Computed values

Mo (Im-3m), in tension along [111], other stresses relaxed | DFT-PBEsol (remark: the same calculation in r2SCAN missed its lab check; in r2SCAN an instability sets in before the peak) | ideal strength in tension (first peak of the true stress vs. strain curve) 32.0 GPa
ZrN (Fm-3m), in tension along [100], other stresses relaxed | DFT-PBEsol (remark: the same calculation in r2SCAN missed its lab check; in r2SCAN an instability sets in before the peak) | ideal strength in tension (first peak of the true stress vs. strain curve) 31.5 GPa